Simulation summary

Crystal  System  Theory  Remark  Result
complex formation in water (H2O2 + [WO3(O2)]²⁻ → [WO(O2)2(OH)2]²⁻)  ligand, in any protonation state: peroxide  PBE0-D3(BJ)/SMD//B3LYP-D4 with 12 explicit outer waters  not checked against measurements, and ωB97M-V/SMD's mean absolute error on binding constants is 1.8 log units  log10 of the equilibrium constant at 25 °C 1.4
reaction of [MoO2(H3SiO4)(OH)(H2O)2] with H4SiO4 in water to give [MoO2(H3SiO4)2(H2O)2] and H2O  ligand, in any protonation state: silicate  LC-ωPBE-D3(BJ)/SMD//B3LYP-D4 with no outer waters  not checked against measurements, and ωB97M-V/SMD's mean absolute error on binding constants is 8.1 log units  log10 of the equilibrium constant at 25 °C 0.1
the aqueous equilibrium [SnF(OH)3(H2O)2] + HF ⇌ [SnF2(OH)2(H2O)2] + H2O  -  ωB97M-V/SMD//B3LYP-D4 with 12 explicit outer waters  not checked against measurements, and ωB97M-V/SMD's mean absolute error on binding constants is 1.8 log units  log10 of the equilibrium constant at 25 °C 6.8; standard Gibbs energy of reaction at 25 °C -38.5 kJ/mol
reaction [TaF4(OH)2]⁻ + HF ⇌ [TaF5(OH)]⁻ + H2O in aqueous solution  -  ωB97M-V/SMD//B3LYP-D4 with no outer waters  not checked against measurements, and ωB97M-V/SMD's mean absolute error on binding constants is 8.1 log units  log10 of the equilibrium constant at 25 °C 7.8; standard Gibbs energy of reaction at 25 °C -44.8 kJ/mol
reaction of [Zr(OH)4(H2O)2] with CH4N2O in water to give [Zr(CH4N2O)(OH)4(H2O)] and H2O  ligand, in any protonation state: urea  ωB97M-V/SMD//B3LYP-D4 with 12 explicit outer waters  not checked against measurements, and ωB97M-V/SMD's mean absolute error on binding constants is 1.8 log units  log10 of the equilibrium constant at 25 °C 1.1; standard Gibbs energy of reaction at 25 °C -6.1 kJ/mol
reaction [CrO2(O2)(OH)]⁻ + H2O2 ⇌ [CrO(O2)2(OH)]⁻ + H2O in aqueous solution  ligand, in any protonation state: peroxide  r2SCAN-D4/SMD//B3LYP-D4 with 12 explicit outer waters  not checked against measurements, and ωB97M-V/SMD's mean absolute error on binding constants is 1.8 log units  log10 of the equilibrium constant at 25 °C 5.6
reaction of [Ge(C2H3O2)(OH)3(H2O)] with C2H4O2 in water to give [Ge(C2H3O2)(C2H4O2)(OH)3] and H2O  ligand, in any protonation state: acetate  r2SCAN-D4/SMD//B3LYP-D4 with no outer waters  not checked against measurements, and ωB97M-V/SMD's mean absolute error on binding constants is 8.1 log units  log10 of the equilibrium constant at 25 °C 0.4
aqueous equilibrium [TaO(OH)3(H2O)2] + H3P2O7⁻ + H⁺ ⇌ [Ta(H2P2O7)(OH)3(H2O)] + 2 H2O  ligand, in any protonation state: pyrophosphate  LC-ωPBE-D3(BJ)/SMD//B3LYP-D4 with no outer waters and a literature proton hydration energy  not checked against measurements, and ωB97M-V/SMD's mean absolute error on binding constants is 8.1 log units  log10 of the equilibrium constant at 25 °C 19.0
reaction [VOF4(H2O)]⁻ + HF ⇌ [VF5(OH)]⁻ + H2O in aqueous solution  -  DLPNO-CCSD(T)/CBS//B3LYP-D4 plus ωB97M-V/SMD solvation with no outer waters  not checked against measurements, and ωB97M-V/SMD's mean absolute error on binding constants is 8.1 log units; a large T1 diagnostic  log10 of the equilibrium constant at 25 °C -26.4
reaction [SbF4(OH)2]⁻ + HF ⇌ [SbF5(OH)]⁻ + H2O in aqueous solution  -  ωB97M-V/SMD//B3LYP-D4 with no outer waters  not checked against measurements, and ωB97M-V/SMD's mean absolute error on binding constants is 8.1 log units  log10 of the equilibrium constant at 25 °C 4.6; standard Gibbs energy of reaction at 25 °C -26.3 kJ/mol
aqueous speciation reaction [HfCl3(OH)(H2O)2] + Cl⁻ + H⁺ = [HfCl4(H2O)2] + H2O  -  PBE0-D3(BJ)/SMD//B3LYP-D4 with 12 explicit outer waters  not checked against measurements, and ωB97M-V/SMD's mean absolute error on binding constants is 1.8 log units  log10 of the equilibrium constant at 25 °C -2.4
aqueous equilibrium [Ti(OH)4(H2O)2] + H3P2O7⁻ + H⁺ ⇌ [TiO(H2P2O7)(H2O)3] + 2 H2O  ligand, in any protonation state: pyrophosphate  ωB97M-V/SMD//B3LYP-D4 with 12 explicit outer waters  not checked against measurements, and ωB97M-V/SMD's mean absolute error on binding constants is 1.8 log units; a species often fell apart among outer waters  log10 of the equilibrium constant at 25 °C 13.3; standard Gibbs energy of reaction at 25 °C -75.9 kJ/mol